In2GaNSb2 (space group P3m1, No. 156), (11-20)-plane biaxial strain: +3%, cell clamped out of plane by GGA-PBEsol => computed bandgap energy 0.00 eV